First-principles data

Q: What does PBEsol give for Hf$_6$CN$_5$ [#164]?
A: The density of states within about 0.4 eV of the Fermi level is 0.260 states/eV per atom.

Q: What does PBE give for the (10-10) surface of TaCu [R-3m] (4.8 Å film)?
A: The surface energy is 1.8 J/m².

Q: What does PBEsol give for V$_{12}$CdHgGe$_2$ [#202]?
A: The density is 8.008 g/cm³, the mean distance to the nearest neighbour is 2.388 Å, the lattice constant a is 9.609 Å, the mean distance from Hg to its 12 nearest neighbours is 2.728 Å and the mean distance from Cd to its 12 nearest neighbours is 2.696 Å.

Q: What does MACE-MPA-0 (machine-learned potential) give for Pr2SnGe2 [P4/mbm]?
A: The elastic constant C11 is 55.79 GPa, the elastic constant C12 is 85.70 GPa, the elastic constant C13 is 41.53 GPa, the elastic constant C33 is 120.3 GPa, the elastic constant C44 is 44.29 GPa and the highest zone-centre vibration of the computed cell is 189.1 cm⁻¹.